Calculated properties

## baddeleyite-type hafnium oxide, pair made of a N substitutional on O and a S substitutional on O, in its lowest form at each charge
HSE06 hybrid DFT results
remark: its two charges lie on unlike sites or axes; not checked against measurements
transition level ε(+1/−1) measured from the VBM: 2.93 eV
pressure coefficient of the (+1/-1) transition level relative to the valence band maximum: -2 meV/GPa
pressure coefficient of E$_{C}$ − ε(+1/-1): 2 meV/GPa